free-standing brookite TiO2(210) slab with 6 cation layers, pristine surface, indexed using lattice parameters 9.2, 5.4 and 5.1 Å; r2SCAN on r2SCAN+rVV10 geometries (remark: not checked against measurements); specific surface energy (mean of both faces) 0.93 J/m2; absolute vacuum-level difference between the two surfaces 0.02 eV
hexagonal Laves phase MgIr2, at the r2SCAN equilibrium geometry; LAK; ρλ along the a axis at constant λ 10.9 ×10⁻¹⁶ Ω m²; ρλ along the c axis at constant λ 11.4 ×10⁻¹⁶ Ω m²; ρλ (constant λ, from direction-averaged σ) 11.0 ×10⁻¹⁶ Ω m²
diamond cubic silicon [Fd-3m], Ta_Si defect, charge 0, spin 1/2, about D2d symmetry, nucleus: Si with 4 Si at 2.35 to 2.36 Å, 5.98 Å from the atom with the most spin, mean of 8 alike; r2SCAN on HSE06 geometries; spin-up minus spin-down electron count in the atom's Voronoi cell 0.004 electrons
gaseous GeF2, name: difluorogermylene; ωB97X-D3(BJ); energy of zero-point vibrations 0.101 eV
AlN(10-10), with one NH2 on each top Al and one H on each top N, reaction N-H* + AlBr3 → N-AlBr2* + HBr (first ligand exchange), 0.93 nm² cell; HSE06-D3(BJ)//r2SCAN+rVV10 (remark: not checked against measurements); E_ads of the unreacted molecule (negative = bound) -2.73 eV; reaction energy ΔE, separated reactants → separated products -1.30 eV; energy of the separated products relative to the separated reactants, at the best site found -1.87 eV; ΔE_rxn from the separated reactants to the adsorbed products, prior to desorption -2.81 eV; desorption energy E_des (gaseous product) 1.51 eV
CF3CH2OH adsorbed on α-cristobalite SiO2(101) with 4.9 single silanols per nm², coverage 0.61 per nm², intact; r2SCAN+rVV10; sum of the net atomic Bader charges over the adsorbate 0.00 e; adsorbate-induced shift of the vacuum level -0.08 eV
tungsten disilicide [I4/mmm], magnesium hopping between interstitial positions; r2SCAN meta-GGA (remark: not checked against measurements; may not be converged with the cell's size); dissolution energy of Mg at the rate-limiting saddle point (reference: bulk magnesium) 9.21 eV
transition state of the gas-phase reaction HfCpCl3 + HOSiH2OSiH2OH → Hf(OSiH2OSiH2OH)Cl3 + CpH, singlet path; second reactant: a molecular model of a pair of neighbouring silanols; surface modeled: silica; ωB97X-D3(BJ) (remark: another of the model's groups binds in the highest saddle, which may lie too low); bond-breaking Hf···C distance 2.53 angstrom; MBO of the breaking Hf–C bond 0.76; bond-breaking H···O distance 1.23 angstrom; MBO of the breaking H–O bond 0.38; Hf-O distance (forming bond) 2.09 angstrom; Mayer bond order of the developing hafnium–oxygen bond 0.64
the gas-phase dissociative electron attachment e⁻ + RuS2 → RuS⁻ + S; r2SCAN-D4//ωB97X-D3(BJ) (remark: not checked against measurements; a ground state's spin is unsure); thermochemical threshold Eth(0 K) 2.40 eV
wurtzite ZnO with Mg on 16.7% of the cation sites, (0001) film at -1% biaxial strain, one quasi-random Zn40Mg8O48 cell, single domain; r2SCAN meta-GGA (remark: not checked against measurements); piezoelectric tensor element e33 1.18 C/m²; piezoelectric tensor element e31 -0.70 C/m²; piezoelectric tensor element e15 -0.53 C/m²; piezoelectric stress constant e31,f of a clamped thin film -1.27 C/m²
CH3NC(CH3)NCH2(ads) on Rh(111); detailed balance with unit sticking on rev-vdW-DF2 (remark: this method missed its lab check on binding energies); desorption rate constant at 200 °C, log10(k/s⁻¹) -12.7; desorption rate constant at 300 °C, log10(k/s⁻¹) -7.2; desorption rate constant at 400 °C, log10(k/s⁻¹) -3.4
product complex of the gas-phase abstraction Pt(CH3)2(cod) + OH → Pt(cyclo[CH2CH2CHCHCH2CHCHCH])(CH3)2 + H2O, doublet; cod: 1,5-cyclooctadiene; r2SCAN-D4//ωB97X-D3(BJ) (remark: not checked against measurements); relative enthalpy ΔH at 298 K (isolated reactants taken as zero) -150.9 kJ/mol